Q: What does PBEsol+DMFT give for tetragonal MnRh4CuGa2 (space group P4/mmm, tetragonal) (remark: not the ground state)?
A: The long-time d-shell moment in the paramagnet (maximum over sites) is 3.860 Bohr magnetons and the maximum instantaneous local moment of a d shell is 3.983 Bohr magnetons.